When H2O adsorbed on a full inhibitor layer of trimethoxy(propyl)silane (bound by Si(nPr)(OMe)3 + H* → SiC5H13O2* + CH4O; 2.8 per nm²) on amorphous SiO2 with 4.1 OH per nm² (1.45 nm² cell, gas at 10 Pa) is calculated with transition-state theory on r2SCAN+rVV10 (remark: this method missed its lab check on layers' densities and losses; one patch of a glass that a learned potential made; the slab has a lower form), the log10 of the equilibrium fractional coverage by the intact molecule, ignoring reactions (250 °C) is -7.9.